Simulation summary

compound; space group; case; theory; formation energy per atom [eV/atom]
Ta12CTe48; P4; without spin polarization; r2SCAN+rVV10; -0.2
Ni2FeSbO6; R3; -; r²SCAN; -1.4
Al6HfLi; Fm-3m; -; r²SCAN; -0.2
Ca5CdO6; C2/m; -; r²SCAN; -2.9
Cu20CrO40As7; P1; -; r2SCAN+U; -1.1
Y2BC2; I4/mmm; -; r2SCAN+rVV10; -0.6
D019 Ti3Ga; P63/mmc; -; r2SCAN+rVV10; -0.4
AlGe; Pbca; -; r²SCAN; 0.1
NbBa3NaO6; R-3c; -; r²SCAN; -2.9
MgSb4Te7; P-3m1; -; HSE06+D3; -0.3
Sc2GeS4; Pnma; -; r²SCAN; -1.6
SnLaO; P4/nmm; -; r²SCAN; -2.4
Mn2CaF6; P-31m; -; r2SCAN+rVV10; -3.3
GaZn3YBaO7; P6_3mc; -; r²SCAN; -2.4
Sc7PI12; R-3; -; r2SCAN+rVV10; -1.4
Na2Co(CO3)2; R-3; -; r2SCAN+rVV10; -1.7